Computed values

crystal & space group & method & result \\
\hline
ordered Cd₀.₅Zn₀.₅O & R3̄m & SevenNet-l3i5 (machine-learned potential) & V/N 11.9 Å³/atom \\
L21 MnNi₂Si & - & GGA-PBE & a-axis length 5.696 angstrom; density ρ 7.205 g/cm3; average nearest-neighbor distance ⟨d_NN⟩ 2.466 angstrom; smallest interatomic separation 2.466 angstrom \\